Computed values

Formula  Symmetry  System  Method  Remark  Result
IGZO (InGaZnO4)  P2/m  Sn_Ga–V_In, cation-ordered model, 6-fold O-coordinated In site, mean neighbour distance 2.19 Å, spin moment 2 μB at charge 0 and 1 μB at charge -1  DD-r2SCAN  one charge is never the lowest (negative U); the same atoms are lower as another defect; from an extrapolated curve; such barriers missed their lab check, and real ones can be far lower  height of the crossing point above the initial-state minimum in the configuration coordinate diagram, electron capture at q = 0 0.21 eV; classical hole trapping barrier from configuration-coordinate potential energy curves, defect charge -1 before capture 0.08 eV
3C-silicon carbide  F-43m  Co_Si defect, total magnetization (μB): 3 for q = 0, 4 for q = -1, metastable minimum for q = 0  HISS  the spin is unsure; such barriers missed their lab check, and real ones can be far lower  height of the crossing point above the initial-state minimum in the configuration coordinate diagram, electron capture at q = 0 1.49 eV; Marcus barrier height for electron trapping at the defect with charge 0 1.51 eV; hole capture barrier from Marcus theory (initial charge state -1) 0.49 eV
aluminum nitride (AlN)  -  O_i defect, total magnetization (μB): 1 for q = -1, 0 for q = -2, metastable minimum for q = -2  HISS  one charge is never the lowest (negative U); one vibration describes it poorly; such barriers missed their lab check, and real ones can be far lower  height of the crossing point above the initial-state minimum in the configuration coordinate diagram, electron capture at q = -1 0.24 eV; Marcus barrier height for electron trapping at the defect with charge -1 0.23 eV; classical hole trapping barrier from configuration-coordinate potential energy curves, defect charge -2 before capture 1.82 eV; hole capture barrier from Marcus theory (initial charge state -2) 0.38 eV
monoclinic gallium oxide  -  Zn_Ga defect, 4-fold O-coordinated Ga site, mean distance 1.84 Å, total magnetic moment 2 μB for q = +1 and 1 μB for q = 0, metastable configuration for q = 0  DD-r2SCAN  from an extrapolated curve; such barriers missed their lab check, and real ones can be far lower  height of the crossing point above the initial-state minimum in the configuration coordinate diagram, electron capture at q = +1 1.10 eV
gallium nitride (GaN)  -  F_i–H_i, μ_tot(q = +2) = 0 μB, μ_tot(q = +1) = 1 μB  HISS  the same atoms are lower as another defect; a lower electronic state was found; it has rearranged away from the named sites; one vibration describes it poorly; the carrier changes its orbital on the way; from an extrapolated curve; such barriers missed their lab check, and real ones can be far lower  height of the crossing point above the initial-state minimum in the configuration coordinate diagram, electron capture at q = +2 0.65 eV; Marcus barrier height for electron trapping at the defect with charge +2 0.19 eV; hole capture barrier from Marcus theory (initial charge state +1) 0.30 eV
α-quartz SiO2  P3221  C on Si's site next to a vacancy of O, net spin 1 μB at charge +1 and 0 μB at charge 0, in a metastable form at charge +1  DD-r2SCAN  one charge is never the lowest (negative U); one vibration describes it poorly; from an extrapolated curve; such barriers missed their lab check, and real ones can be far lower  classical hole trapping barrier from configuration-coordinate potential energy curves, defect charge 0 before capture 0.33 eV
zircon (ZrSiO4)  -  V_Zr defect, μ_tot(q = -1) = 1 μB, μ_tot(q = -2) = 0 μB  HISS  one charge is never the lowest (negative U); such barriers missed their lab check, and real ones can be far lower  height of the crossing point above the initial-state minimum in the configuration coordinate diagram, electron capture at q = -1 2.22 eV; Marcus barrier height for electron trapping at the defect with charge -1 1.98 eV; hole capture barrier from Marcus theory (initial charge state -2) 0.04 eV
HZO (HfZrO4)  Pc  S_O defect, O site, CN = 2 Hf + 1 Zr, ⟨d⟩ = 2.11 Å, M = 0 μB (q = +4) and 1 μB (q = +3), metastable geometry for q = +4  HSE06  it has rearranged away from the named sites; one charge is never the lowest (negative U); such barriers missed their lab check, and real ones can be far lower  height of the crossing point above the initial-state minimum in the configuration coordinate diagram, electron capture at q = +4 1.41 eV; Marcus barrier height for electron trapping at the defect with charge +4 0.37 eV
cubic indium oxide  -  Zn_In–H_i, 6-fold O-coordinated In site, mean distance 2.19 Å, total magnetic moment 1 μB for q = +1 and 0 μB for q = 0, metastable configuration for q = +1  DD-r2SCAN  the carrier changes its orbital on the way; the host also self-traps holes; from an extrapolated curve; such barriers missed their lab check, and real ones can be far lower  classical hole trapping barrier from configuration-coordinate potential energy curves, defect charge 0 before capture 0.02 eV
germanium (Ge)  -  B_Ge–N_Ge, μ_tot(q = 0) = 0 μB, μ_tot(q = -1) = 1 μB  HSE06  the pair isn't bound at some charges; from an extrapolated curve; such barriers missed their lab check, and real ones can be far lower  height of the crossing point above the initial-state minimum in the configuration coordinate diagram, electron capture at q = 0 0.17 eV; classical hole trapping barrier from configuration-coordinate potential energy curves, defect charge -1 before capture 0.63 eV
diamond (carbon)  -  Al_C–H_i, μ_tot(q = -1) = 1 μB, μ_tot(q = -2) = 0 μB  DD-r2SCAN  the pair isn't bound at some charges; such barriers missed their lab check, and real ones can be far lower  height of the crossing point above the initial-state minimum in the configuration coordinate diagram, electron capture at q = -1 0.06 eV; Marcus barrier height for electron trapping at the defect with charge -1 0.09 eV
α-quartz GeO2  P3121  vacancy of Ge, net spin 0 μB at charge 0 and 1 μB at charge -1, in a metastable form at charge -1  r2SCAN  one charge is never the lowest (negative U); from an extrapolated curve; such barriers missed their lab check, and real ones can be far lower  height of the crossing point above the initial-state minimum in the configuration coordinate diagram, electron capture at q = 0 0.33 eV; Marcus barrier height for electron trapping at the defect with charge 0 0.30 eV; hole capture barrier from Marcus theory (initial charge state -1) 0.87 eV
monoclinic zirconia  P21/c  Sn_Zr defect, μ_tot(q = 0) = 0 μB, μ_tot(q = -1) = 1 μB  HSE06  one charge is never the lowest (negative U); from an extrapolated curve; such barriers missed their lab check, and real ones can be far lower  height of the crossing point above the initial-state minimum in the configuration coordinate diagram, electron capture at q = 0 0.03 eV; Marcus barrier height for electron trapping at the defect with charge 0 0.05 eV
diamond cubic Si  Fd-3m  C on Si's site next to interstitial Cr, net spin 5 μB at charge +1 and 4 μB at charge 0, in a metastable form at charge 0  HISS  the pair isn't bound at some charges; a lower electronic state isn't ruled out; such barriers missed their lab check, and real ones can be far lower  height of the crossing point above the initial-state minimum in the configuration coordinate diagram, electron capture at q = +1 0.00 eV; Marcus barrier height for electron trapping at the defect with charge +1 0.00 eV
hafnium oxide (HfO2)  Pca21  W_Hf defect, μ_tot(q = -4) = 0 μB, μ_tot(q = -5) = 1 μB  HISS  one charge is never the lowest (negative U); an unsure charge correction; such barriers missed their lab check, and real ones can be far lower  height of the crossing point above the initial-state minimum in the configuration coordinate diagram, electron capture at q = -4 0.08 eV; Marcus barrier height for electron trapping at the defect with charge -4 0.09 eV
θ-alumina  C2/m  N_O defect, 4-fold Al-coordinated O site, mean distance 1.93 Å, total magnetic moment 1 μB for q = 0 and 0 μB for q = -1, metastable configuration for q = 0  DD-r2SCAN  from an extrapolated curve; such barriers missed their lab check, and real ones can be far lower  classical hole trapping barrier from configuration-coordinate potential energy curves, defect charge -1 before capture 0.49 eV
rhombohedral LaAlO3  R-3c  Cr on Al's site, net spin 1 μB at charge +2 and 2 μB at charge +1  HISS  a lower electronic state was found; the carrier changes its orbital on the way; such barriers missed their lab check, and real ones can be far lower  classical hole trapping barrier from configuration-coordinate potential energy curves, defect charge +1 before capture 0.08 eV; hole capture barrier from Marcus theory (initial charge state +1) 0.08 eV
rutile (titanium dioxide)  -  Al_Ti defect, μ_tot(q = 0) = 1 μB, μ_tot(q = -1) = 0 μB  HSE06  depends on the cell's size; such barriers missed their lab check, and real ones can be far lower  height of the crossing point above the initial-state minimum in the configuration coordinate diagram, electron capture at q = 0 0.63 eV
hexagonal lanthanum oxide  -  Ge_La defect, μ_tot(q = +1) = 0 μB, μ_tot(q = 0) = 1 μB  r2SCAN  one charge is never the lowest (negative U); from an extrapolated curve; such barriers missed their lab check, and real ones can be far lower  height of the crossing point above the initial-state minimum in the configuration coordinate diagram, electron capture at q = +1 0.04 eV; Marcus barrier height for electron trapping at the defect with charge +1 0.05 eV
zinc-blende SiGe  -  V_Ge–O_i, chemically ordered alloy, total spin moment of 0 μ_B in the 0 charge state and 1 μ_B in the -1 charge state, with the -1 state in a metastable geometry  HSE06  such barriers missed their lab check, and real ones can be far lower  height of the crossing point above the initial-state minimum in the configuration coordinate diagram, electron capture at q = 0 0.13 eV; Marcus barrier height for electron trapping at the defect with charge 0 0.12 eV; hole capture barrier from Marcus theory (initial charge state -1) 0.35 eV
zinc-blende GaAs  F-43m  interstitial C, net spin 1 μB at charge +1 and 2 μB at charge 0, in a metastable form at charge +1  HISS  the spin is unsure; such barriers missed their lab check, and real ones can be far lower  height of the crossing point above the initial-state minimum in the configuration coordinate diagram, electron capture at q = +1 1.71 eV; Marcus barrier height for electron trapping at the defect with charge +1 2.36 eV; classical hole trapping barrier from configuration-coordinate potential energy curves, defect charge 0 before capture 0.02 eV; hole capture barrier from Marcus theory (initial charge state 0) 0.01 eV
magnesium oxide (MgO)  -  B_Mg defect, μ_tot(q = 0) = 1 μB, μ_tot(q = -1) = 0 μB  HSE06  one vibration describes it poorly; such barriers missed their lab check, and real ones can be far lower  height of the crossing point above the initial-state minimum in the configuration coordinate diagram, electron capture at q = 0 0.72 eV
beta-Si3N4  P63/m  B on Si's site next to O on N's site, on the N site with 3 Si neighbours at a mean 1.74 Å, net spin 1 μB at charge -1 and 0 μB at charge -2, in a metastable form at charge -2  HSE06  one charge is never the lowest (negative U); the pair isn't bound at some charges; such barriers missed their lab check, and real ones can be far lower  height of the crossing point above the initial-state minimum in the configuration coordinate diagram, electron capture at q = -1 0.17 eV; Marcus barrier height for electron trapping at the defect with charge -1 0.17 eV; hole capture barrier from Marcus theory (initial charge state -2) 2.13 eV
cuprite cuprous oxide  -  Mg_Cu defect, total magnetization (μB): 1 for q = 0, 0 for q = -1, metastable minimum for q = 0  r2SCAN  one charge would lose its carrier to a band; such barriers missed their lab check, and real ones can be far lower  height of the crossing point above the initial-state minimum in the configuration coordinate diagram, electron capture at q = 0 0.08 eV; Marcus barrier height for electron trapping at the defect with charge 0 0.08 eV; hole capture barrier from Marcus theory (initial charge state -1) 2.09 eV